Q: What does r2SCAN give for ordered PtIn₀.₅Al₀.₅ (space group Pmmm, No. 47)?
A: The plasma frequency is 6.54 eV, the rms Fermi velocity is 10.0 ×10⁵ m/s, the resistivity times mean free path is 12.6 ×10⁻¹⁶ Ω m², the lowest plasma frequency is 5.23 eV, the highest plasma frequency is 7.25 eV and the resistivity times mean free path along best axis is 10.9 ×10⁻¹⁶ Ω m².

Task: estimate the r2SCAN result for Fe₂Ge₃ (space group Pcca, No. 54).
Answer: shear modulus 73.8 GPa, Young's modulus 180 GPa, Poisson ratio 0.22, density 7.82 g/cm³, hydrostatic bulk modulus 108 GPa and universal anisotropy index 0.29

Task: estimate the r2SCAN result for Cr₂(CN₂)₃ (space group R3̄c, No. 167).
Answer: field gradient Vzz (Cr) 0.23 ×10²¹ V/m², field gradient's asymmetry (Cr) 0.00, quadrupole coupling size (Cr) 0.828 MHz, highest NQR line (Cr) 0.414 MHz, field gradient Vzz (C) -3.84 ×10²¹ V/m² and field gradient's asymmetry (C) 0.28

Q: What does r2SCAN give for CuGeF₆ (space group P1̄, No. 2)?
A: The elastic constant (C24) is -11.1 GPa, the elastic constant (C25) is 5.9 GPa, the elastic constant (C26) is -3.9 GPa, the elastic constant (C34) is 18.9 GPa, the elastic constant (C35) is -8.1 GPa and the elastic constant (C36) is -3.8 GPa.

Task: estimate the r2SCAN result for LaScNi₂ (space group Amm2, No. 38).
Answer: plasma frequency 3.69 eV, rms Fermi velocity 3.84 ×10⁵ m/s, resistivity times mean free path 14.7 ×10⁻¹⁶ Ω m², lowest plasma frequency 2.71 eV, highest plasma frequency 4.21 eV and resistivity times mean free path along best axis 11.6 ×10⁻¹⁶ Ω m²

Task: estimate the r2SCAN result for Zr6RuPt (space group I4/mmm).
Answer: volume 20 Å³ per atom

Task: estimate the r2SCAN result for BaZn(SeO3)2 (space group P21/c).
Answer: electrons per atom (filled shells, O 2p) 5.0 and band centre from the valence band top (filled shells, O 2p) -2.45 eV

Task: estimate the r2SCAN+rVV10 result for CsGdNb6Cl18 (space group R3).
Answer: field gradient Vzz (Cs) 1.02 ×10²¹ V/m², field gradient's asymmetry (Cs) 0.00, quadrupole coupling size (Cs) 0.085 MHz, highest NQR line (Cs) 0.018 MHz, field gradient Vzz (Gd) -1.86 ×10²¹ V/m² and field gradient's asymmetry (Gd) 0.00